DFT results

compound & system & functional & remark & result \\
\hline
H-covered GaN(0001) & reaction InCH3(g) + H* → InH(CH3)* (insertion in a surface bond) at a surface Ga atom, H on three top atoms in four, 1.05 nm² cell & ωB97M-V//r2SCAN+rVV10 & not checked against measurements; other bonds change too & reaction energy (from the separated reactants to the product) -2.09 eV \\
the reaction SiH* → H* + Si* on Si-terminated HfSi(210) (axes b < c < a) & - & rev-vdW-DF2 & not checked against measurements & reaction energy (each species adsorbed separately) -0.11 eV \\
amorphous Si3N4 with 4.3×10¹⁴ cm⁻² NH2 and 4.3×10¹⁴ cm⁻² NH & reaction [C2H2N3]* + HfCp(NMe2)3 → NMe2* + [C2H2N3]Hf(C5H5)(NMe2)2 (HfCp(NMe2)3 = (cyclopentadienyl)tris(dimethylamido)hafnium) at a full inhibitor layer of 1,2,4-triazole (bound by triazole + NH2* → C2H2N3* + NH3; 3.4 per nm²), cell footprint 1.16 nm² & ωB97M-V//r2SCAN+rVV10 & not checked against measurements; its edge-sharing tetrahedra may be unusually reactive; one patch of a glass that a learned potential made; the separated products may be too high; the slab has a lower form & reaction energy (from the separated reactants to the separated products) -0.93 eV \\
otherwise clean Si(001)-2×1 under −3.0% in-plane strain & reaction BH2* → BH* + H* (decomposition of an adsorbed fragment; the group's H moves to a surface Si atom that is three or more bonds from its site, and its B atom bonds to a surface Si atom that is two bonds from its site) at the two atoms of one dimer (Si-BH2 and Si-H), cell cross-section 2.22 nm² parallel to the surface & rev-vdW-DF2//r2SCAN+rVV10 & not checked against measurements; the surface rearranged as it relaxed & reaction energy (to the product, at the best site found) -0.63 eV \\
the reaction Rh(C2H4)2(Cp)* → Rh(C2H4)(Cp)* + C2H4* on Rh(111) & - & r2SCAN+rVV10//rev-vdW-DF2 & this method puts whole depositions too far uphill; the slab's lower magnetic state isn't used & reaction energy (each species adsorbed separately) -1.87 eV \\
the reaction TiCl4* → TiCl3* + Cl* on N/Ti-terminated TiN(100) & - & r2SCAN+rVV10//rev-vdW-DF2 & this method puts whole depositions too far uphill & reaction energy (each species adsorbed separately) 0.88 eV \\
m-ZrO2(-111) hydroxylated with 4.5 bridging OH nm⁻² & reaction O-H* + Mo(NMe2)4 → O-Mo(NMe2)3* + HNMe2 (Mo(NMe2)4 = tetrakis(dimethylamido)molybdenum), cell footprint 1.33 nm² & r2SCAN+rVV10 & not checked against measurements & reaction energy (from the separated reactants to the separated products) -1.44 eV; reaction energy (from the separated reactants to the separated products, with the surface annealed) -1.67 eV \\
reaction Ru(dmbd)(CO)2* → Ru(CO)2* + dmbd* on Ru/Si-terminated CsCl-type RuSi(110) & dmbd: 2,3-dimethylbutadiene & r2SCAN+rVV10//rev-vdW-DF2 & this method puts whole depositions too far uphill & reaction energy (each species adsorbed separately) 0.04 eV \\
reaction Pt(CH3)2(cod)* + H* → Pt(CH3)(cod)* + CH4* on Si-terminated PtSi(011) (axes b < a < c) & cod: 1,5-cyclooctadiene & r2SCAN+rVV10//rev-vdW-DF2 & this method puts whole depositions too far uphill & reaction energy (each species adsorbed separately) -0.23 eV \\
the reaction CH2NH* → CHNH* + H* on Si-terminated Mo3Si(110) & - & r2SCAN+rVV10//rev-vdW-DF2 & not checked against measurements & reaction energy (each species adsorbed separately) 0.44 eV \\
reaction tmeda* → CH3N(CH2)CH2CH2N(CH3)CH3* + H* on Ni/Si-terminated NiSi(111) & tmeda: tetramethylethylenediamine & optB88-vdW//rev-vdW-DF2 & not checked against measurements & reaction energy (each species adsorbed separately) -0.36 eV \\
organosilicate glass (SiCOH) with 25% of the bridging O atoms replaced by CH2 (Si32C16O48H32 supercell) & reaction Si-O + HF → Si-F + H-O of one molecule with one Si-O bond, attack at the Si of one SiO3C1 unit, 1.63 Å bond picked for low saddle-point energy, leaving O shared by 2 Si with a bridging angle of 138° & r2SCAN on r2SCAN+rVV10 geometries & the same calculation in r2SCAN+rVV10 missed its lab check on reaction energies; the glass is a bond-switching model & reaction energy (from the free gas and the empty glass, negative if favourable) -0.34 eV \\
the reaction SiH2OC(CH3)(CHC(CH3)(O))* → SiHOC(CH3)(CHC(CH3)(O))* + H* on Co/Si-terminated CoSi2(110) & - & rev-vdW-DF2 & not checked against measurements & reaction energy (each species adsorbed separately) 0.14 eV \\
the reaction Co(CH3CH(CH2)NC(CH3)NCH(CH3)CH3)* → Co* + CH3CH(CH2)NC(CH3)NCH(CH3)CH3* on Co(0001) & - & RPBE//rev-vdW-DF2 & this method puts whole depositions too far uphill & reaction energy (each species adsorbed separately) 0.35 eV \\
CH2CO* → CH2* + CO* on Mo(111) & - & RPBE//rev-vdW-DF2 & not checked against measurements & reaction energy (each species adsorbed separately) 0.14 eV \\
AlH2(N(CH3)2)* → AlH2* + N(CH3)2* on Al/Co-terminated CoAl(110) & - & optB88-vdW//rev-vdW-DF2 & this method puts whole depositions too far uphill & reaction energy (each species adsorbed separately) 0.70 eV \\
OH-terminated amorphous SiO2 (4.1 OH nm⁻²) & reaction [CH3O3S]* + Hf(NMe2)4 → NMe2* + [CH3O3S]Hf(NMe2)3 (Hf(NMe2)4 = tetrakis(dimethylamido)hafnium) at a full inhibitor layer of methanesulfonic acid (bound by MeSO3H + OH* → CH3SO3* + H2O; 3.4 per nm²), less one molecule per cell,, cell footprint 1.45 nm² & r2SCAN+rVV10 & not checked against measurements; one patch of a glass that a learned potential made; the slab has a lower form & reaction energy (from the separated reactants to the adsorbed products) -1.28 eV \\
CNCO* → CN* + CO* on Ru(10-15) & - & r2SCAN+rVV10//rev-vdW-DF2 & not checked against measurements & reaction energy (each species adsorbed separately) -1.76 eV \\
reaction Al(CH3CH(CH2)CH3)(CH2CHCH2)* → Al(CH3CH(CH2)CH3)* + CH2CHCH2* on Al/Ir-terminated IrAl(110) & - & rev-vdW-DF2 & this method puts whole depositions too far uphill & reaction energy (each species adsorbed separately) -0.52 eV \\
Al(CH3)ClI* dissociation to Al(CH3)I* + Cl* on the (110) face of the γ phase of TiAl, Al-terminated & - & r2SCAN+rVV10//rev-vdW-DF2 & this method puts whole depositions too far uphill; the slab's lower magnetic state isn't used & reaction energy (each species adsorbed separately) 0.19 eV \\
the reaction Mo(NH)F5* + H* → Mo(NH)F4* + HF* on Mo/N-terminated β-Mo2N(001) & - & r2SCAN+rVV10//rev-vdW-DF2 & this method puts whole depositions too far uphill; may include the slab's own magnetism & reaction energy (each species adsorbed separately) -0.64 eV \\
Al(C2H5)I(ads) → AlI(ads) + C2H5(ads) on Al3Ta(110) with Al termination & - & rev-vdW-DF2 & this method puts whole depositions too far uphill; the surface itself rearranges & reaction energy (each species adsorbed separately) 0.55 eV \\
H abstraction from HCOOH* by Me-amd* yielding HCOO* and HMe-amd* on the (111) surface of copper & HMe-amd: N,N'-dimethylacetamidine, Me-amd: N,N'-dimethylacetamidinate & r2SCAN+rVV10//rev-vdW-DF2 & not checked against measurements & reaction energy (each species adsorbed separately) -0.42 eV \\
the reaction WOF* → WF* + O* on W(110) & - & RPBE//rev-vdW-DF2 & this method puts whole depositions too far uphill & reaction energy (each species adsorbed separately) -0.06 eV \\
Si3H8* + Br* -> SiH3SiH2SiH2* + HBr* step on the Si-terminated TaSi2(10-12) slab & - & optB88-vdW//rev-vdW-DF2 & not checked against measurements & reaction energy (each species adsorbed separately) 0.65 eV \\
fluorinated β-Ga2O3(010) with 11.6×10¹⁴ F/cm² & ligand transfer F* + GeCl4 → Cl* + GeFCl3, which hands Cl to a top Ga atom (originally bonded to 3 F and 2 O), simulation cell with a 1.37 nm² cross-section parallel to the surface & rev-vdW-DF2//r2SCAN+rVV10 & not checked against measurements; the ligand ends on another atom; the surface is metastable, as it has a lower form & reaction energy (from the separated reactants to the separated products) -0.21 eV; desorption energy of the gaseous product 0.14 eV \\
MoOBr* → MoBr* + O* on the Si-terminated tetragonal MoSi2(112) surface & - & RPBE//rev-vdW-DF2 & this method puts whole depositions too far uphill & reaction energy (each species adsorbed separately) -0.03 eV \\
AlN(10-10) clean surface & reaction Sc (adatom) + Al (top layer) → Sc (top layer) + Al (adatom) (an adatom's exchange into the top layer), cell cross-section 1.23 nm² parallel to the surface & HSE06-D3(BJ)//r2SCAN+rVV10 & not checked against measurements & reaction energy -0.40 eV; reaction energy (to the product, at the best site found) -0.56 eV \\
amorphous WO3 with 4.1 × 10¹⁴ OH/cm² (model of W native oxide) & reaction O-H* + Ru(PhEt)(Et-chd) → O-Ru(Et-chd)(PhEt·H)* (Ru(PhEt)(Et-chd) = (1-ethyl-1,4-cyclohexadiene)(ethylbenzene)ruthenium), cell footprint 1.46 nm² & rev-vdW-DF2//r2SCAN+rVV10 & not checked against measurements; one patch of a glass that a learned potential made; the path runs on past a lower product & reaction energy (from the separated reactants to the adsorbed products) -1.00 eV \\
WO2Cl2* → WO2Cl* + Cl* on the Si-terminated tetragonal WSi2(112) surface & - & RPBE//rev-vdW-DF2 & this method puts whole depositions too far uphill & reaction energy (each species adsorbed separately) -1.07 eV \\
OH-terminated amorphous HfO2 (6.7 OH nm⁻²) & reaction O-H* + Hf(NMe2)4 → O-Hf(NMe2)3* + HNMe2 (Hf(NMe2)4 = tetrakis(dimethylamido)hafnium) at a full inhibitor layer of ethanethiol (bound by EtSH + OH* → C2H5S* + H2O; 3.3 per nm²), cell footprint 1.19 nm² & HSE06-D3(BJ)//r2SCAN+rVV10 & not checked against measurements; one patch of a glass that a learned potential made & reaction energy (from the separated reactants to the adsorbed products) -0.93 eV; reaction energy (from the separated reactants to the separated products) -1.27 eV \\
4H-SiC(0001), with one OH on each top Si atom & reaction OH* + BuSH → SBu* + H2O (BuSH = butanethiol), 0.98 nm² cell & r2SCAN+rVV10 & not checked against measurements; on the hexagonally stacked one of this polytype's two terraces & reaction energy (from the separated reactants to the adsorbed products) 0.51 eV; reaction energy (from the separated reactants to the separated products) 0.86 eV; desorption energy of the gaseous product 0.35 eV \\